Computed values

We ran r2SCAN ΔSCF on r2SCAN+rVV10 geometries on a surface Cu atom (bonded to 9 Cu, and to Al and Cl of the adsorbate; 0.1 Å above the adsorbate-free surface's top heavy atom) beside reacted Al2Cl6 (split into Al2Cl5 (on Cu) and Cl (on Cu)) on bare Cu(111) slab (surface coverage 1.14 nm⁻²) (remark: its lab check passed, but had no case like this; other products may be lower) and found that its Cu 2p3/2 binding energy (referenced to the Fermi level, calibrated to one measured line) is 932.73 eV, its Cu 2p3/2 chemical shift referenced to the substrate's own Cu 2p3/2 line is -0.07 eV, its Cu 2p3/2 core-level shift excluding final-state screening, relative to the same line of the substrate is -0.13 eV and its final-state (screening) contribution to the Cu 2p3/2 binding energy shift from the substrate line is 0.06 eV.